Calculated properties

When Hg2Nb2O7 pyrochlore is calculated with DFT-r2SCAN, the ΔH_f is -2.00 eV per atom.

Experimentally, GeSe (Pnma) has a formation enthalpy of -50.3 kJ/mol (298.15 K). We ran r2SCAN+rVV10 on GeSe in R3m and found that its ΔH_f is -0.21 eV per atom.

We ran DFT-r2SCAN on PdPb in Pnma and found that its ΔH_f is -0.29 eV per atom.

We ran DFT-r2SCAN on HfNiGe in F-43m and found that its ΔH_f is -0.80 eV per atom.

We ran r2SCAN+U on Ag2BiNi3O8 in P4332 and found that its ΔH_f is -0.78 eV per atom.

When SrIr2O4 in Pnma is calculated with DFT-r2SCAN, the ΔH_f is -1.38 eV per atom.

We ran DFT-r2SCAN on TiB12 in Fm-3m and found that its ΔH_f is -0.10 eV per atom.

When Sc4C3 in I-43d is calculated with DFT-r2SCAN, the ΔH_f is -0.64 eV per atom.

We ran DFT-r2SCAN on Co3AlO6 in R3 and found that its ΔH_f is -1.71 eV per atom.

We ran DFT-r2SCAN on Cu4AlSi in P3m1 and found that its ΔH_f is -0.06 eV per atom.

We ran DFT-r2SCAN on AcTaO4 in Pnma and found that its ΔH_f is -3.53 eV per atom.

We ran r2SCAN+rVV10 on Ba7O6 in R-3 and found that its ΔH_f is -2.57 eV per atom.